BiSb3Te6 in Cm | PET-OMAD-S+D3(BJ) (machine-learned potential) | cell volume per atom: 30.6 Å3/atom
Al3N2Sb in P3m1 | GGA-PBEsol (remark: without LO-TO splitting) | highest-frequency Γ mode without LO–TO splitting: 719 cm^-1
Ba5SrZrO8 in Immm | GGA-PBEsol | E_f: -2.84 eV/atom
RbKCaH4 in I4mm, +1.8% shear strain between [001] and [100] | r2SCAN meta-GGA (remark: without LO-TO splitting) | highest-frequency Γ mode without LO–TO splitting: 1211 cm^-1
BiInO2S in P4mm, on the lattice of BiGaO2S | r2SCAN meta-GGA | static relative permittivity: 23.5
Sc2H2IBr3 in P3m1 | HSE06+D3 | cell volume per atom: 20.8 Å3/atom
HgCd3Te4 in Pmm2 | HSE06 hybrid DFT | E_f: -0.52 eV/atom
Al3NPSb in P3m1 | GGA-PBEsol | ρ: 3.655 g/cm3 | average distance from each atom to its closest neighbor: 2.191 Å | cell parameter a: 3.653 Å | cell parameter along the c axis: 9.738 Å | average Al-site bond length (first coordination sphere): 2.297 Å
Sr2AlNbO6 in Fm-3m, +3% biaxial strain in the (111) plane, other dimensions held | HSE06 hybrid DFT | average distance from each atom to its closest neighbor: 2.129 Å | shortest Nb–neighbor distance in the first coordination shell: 1.998 Å | longest Nb bond length in the first coordination shell: 1.998 Å
CaMn2As2 in P-3m1 | r2SCAN meta-GGA (remark: not the ground state) | lowest zone-center optical phonon frequency (negative if imaginary): 92.94 cm^-1
Pd3PtGeSi3 in P4mm | HSE06 hybrid DFT | E_f: -0.36 eV/atom
TaAl5 in P4/mmm | PET-MAD-S 1.6 (machine-learned potential) | E_f: -0.08 eV/atom